At the r2SCAN meta-GGA level, YCoGa₆ [P4/mmm, tetragonal] shows an interband ε_2 averaged over 800–2500 nm of 33.